DFT results

## MgNb2Co2 intermetallic (P4/mbm)
r²SCAN results
unscreened Drude plasma energy: 2.22 eV
minimum unscreened plasma energy over polarizations: 2.08 eV
lowest bulk plasmon energy: 16.39 eV
total solar absorptance of an opaque surface: 42 %
visible light transmittance of a 10 nm film: 15 %
hyperbolic bandwidth: 0.00 eV